compound & space group & method & result & measured \\
\hline
CsCuMo$_3$O$_{10}$ & Pnma, No. 62 & r2SCAN+U & bulk modulus 63 GPa & - \\
indium antimonate & P2$_1$/c, No. 14 & HSE06 & calculated band gap 2.7 eV & - \\
aluminium tantalate(40$\bar{1}$) slab & C2/m, No. 12 & r2SCAN+rVV10 & surface energy 1.1 J/m2 & - \\
RbScAl4CTeSe5 & Cm & r²SCAN & calculated band gap 1.6 eV & - \\
CdBe4Te5 & C2 & r2SCAN+rVV10 & calculated band gap 2.3 eV & - \\
Mn$_3$Fe$_2$Si$_3$ & P6$_3$/mcm, No. 193 & r²SCAN & largest atomic moment 3.20 μB; magnetisation 1.54 T; size of the spin polarisation at Fermi level 21 %; lead of parallel spins over the best other order 18.1 meV per magnetic atom & - \\
Li$_4$Ag$_5$CuCd$_4$In$_8$Ga$_2$S$_{24}$ & P$\bar{4}$, No. 81 & r²SCAN & volume 23 Å³/atom & - \\
ScNiPt$_2$ & P4/mmm, No. 123 & r²SCAN & volume 15 Å³/atom & - \\
Cs$_2$InBr$_3$F$_2$ & P4/mmm, No. 123 & the study of doping limits (r2SCAN+rVV10, against HSE06's band edges) & n-type doping limit below the conduction-band bottom 0.76 eV & - \\
SrZr2RuSb & P4/nmm & r²SCAN & largest atomic moment 0.21 μB; magnetisation 0.00 T; size of the spin polarisation at Fermi level 0.00 %; lead of parallel spins over the best other order -11 meV per magnetic atom & - \\
GaAs & P42/mnm & HSE06 & calculated band gap 1.3 eV & GaAs (sphalerite, F-43m): band gap = 1.43 eV (at Γ) \\
Bi4AuMo2ReO16 & P2 & HSE06 & calculated band gap 0.4 eV & - \\